At the DFT (r2SCAN) level, perovskite HoCrO3 shows a TDDFT absorption depth at 30.4 nm of 9.9 nm, a TDDFT absorption depth at 58.4 nm of 7.2 nm, a reflectivity at 30.4 nm (TDDFT) of 2.93 % and a reflectivity at 58.4 nm (TDDFT) of 9.4 %.

According to DFT (r2SCAN), GdRu2Al10 (Cmcm) has a TDDFT absorption depth at 30.4 nm of 38.6 nm, a TDDFT absorption depth at 58.4 nm of 40.3 nm, a reflectivity at 30.4 nm (TDDFT) of 0.38 % and a reflectivity at 58.4 nm (TDDFT) of 3.69 %.

At the DFT (r2SCAN) level, Ca2CoIrO6 (P21/c) shows a TDDFT absorption depth at 30.4 nm of 11.0 nm, a TDDFT absorption depth at 58.4 nm of 7.9 nm, a reflectivity at 30.4 nm (TDDFT) of 3.35 % and a reflectivity at 58.4 nm (TDDFT) of 8.2 %.

According to DFT (r2SCAN), Fe5Al3 (Im-3m) has a TDDFT absorption depth at 30.4 nm of 28.3 nm, a TDDFT absorption depth at 58.4 nm of 13.6 nm, a reflectivity at 30.4 nm (TDDFT) of 0.47 % and a reflectivity at 58.4 nm (TDDFT) of 11.6 %.

At the DFT (r2SCAN) level, MnAu4 (I4/m) shows a TDDFT absorption depth at 30.4 nm of 9.6 nm, a TDDFT absorption depth at 58.4 nm of 5.3 nm, a reflectivity at 30.4 nm (TDDFT) of 2.11 % and a reflectivity at 58.4 nm (TDDFT) of 16.1 %.

At the DFT (r2SCAN) level, U2RuC2 (I4/mmm) shows a TDDFT absorption depth at 30.4 nm of 15.8 nm, a TDDFT absorption depth at 58.4 nm of 6.5 nm, a reflectivity at 30.4 nm (TDDFT) of 2.83 % and a reflectivity at 58.4 nm (TDDFT) of 12.5 %.

According to DFT (r2SCAN), Ag6OsCl12 (R-3) has a TDDFT absorption depth at 30.4 nm of 31.9 nm, a TDDFT absorption depth at 58.4 nm of 10.3 nm, a reflectivity at 30.4 nm (TDDFT) of 0.44 %, a reflectivity at 58.4 nm (TDDFT) of 7.8 % and an α⁻¹(30.4 nm)/α⁻¹(58.4 nm) of 3.1.

At the DFT (r2SCAN) level, V3B4 (Immm) shows a TDDFT absorption depth at 30.4 nm of 23.6 nm, a TDDFT absorption depth at 58.4 nm of 6.6 nm, a reflectivity at 30.4 nm (TDDFT) of 0.31 % and a reflectivity at 58.4 nm (TDDFT) of 35.8 %.

At the DFT (r2SCAN) level, GdRu3B2 (P6/mmm) shows a TDDFT absorption depth at 30.4 nm of 18.3 nm, a TDDFT absorption depth at 58.4 nm of 6.5 nm, a reflectivity at 30.4 nm (TDDFT) of 1.32 % and a reflectivity at 58.4 nm (TDDFT) of 15.6 %.

At the DFT (r2SCAN) level, NbV2P (Cmcm) shows a TDDFT absorption depth at 30.4 nm of 11.7 nm, a TDDFT absorption depth at 58.4 nm of 10.1 nm, a reflectivity at 30.4 nm (TDDFT) of 1.12 % and a reflectivity at 58.4 nm (TDDFT) of 32.4 %.

At the DFT (r2SCAN) level, GeV4Se8 (I-4m2) shows a TDDFT absorption depth at 30.4 nm of 92.1 nm, a TDDFT absorption depth at 58.4 nm of 17.5 nm, a reflectivity at 30.4 nm (TDDFT) of 0.10 % and a reflectivity at 58.4 nm (TDDFT) of 10.9 %.

At the DFT (r2SCAN) level, WPt5P (P4/mmm) shows a TDDFT absorption depth at 30.4 nm of 10.4 nm, a TDDFT absorption depth at 58.4 nm of 5.1 nm, a reflectivity at 30.4 nm (TDDFT) of 1.94 % and a reflectivity at 58.4 nm (TDDFT) of 21.5 %.

According to DFT (r2SCAN), Li2FeSiS4 (Pmn21) has a TDDFT absorption depth at 30.4 nm of 149.0 nm, a TDDFT absorption depth at 58.4 nm of 19.8 nm, a reflectivity at 30.4 nm (TDDFT) of 0.17 % and a reflectivity at 58.4 nm (TDDFT) of 7.8 %.

At the DFT (r2SCAN) level, spinel ZnCr2S4 shows a TDDFT absorption depth at 30.4 nm of 79.5 nm, a TDDFT absorption depth at 58.4 nm of 12.2 nm, a reflectivity at 30.4 nm (TDDFT) of 0.18 % and a reflectivity at 58.4 nm (TDDFT) of 14.2 %.

At the DFT (r2SCAN) level, La3NiSi3 (Imm2) shows a TDDFT absorption depth at 30.4 nm of 41.3 nm, a TDDFT absorption depth at 58.4 nm of 14.6 nm, a reflectivity at 30.4 nm (TDDFT) of 0.89 %, a reflectivity at 58.4 nm (TDDFT) of 2.8 % and an α⁻¹(30.4 nm)/α⁻¹(58.4 nm) of 2.8.

At the DFT (r2SCAN) level, Ca11Al14O32 (C2) shows a TDDFT absorption depth at 30.4 nm of 20.1 nm, a TDDFT absorption depth at 58.4 nm of 12.8 nm, a reflectivity at 30.4 nm (TDDFT) of 1.37 % and a reflectivity at 58.4 nm (TDDFT) of 3.97 %.